Computed values

* CdCr₂SeS₃ (Imm2, No. 44): HSE computed least direct gap 1.90 eV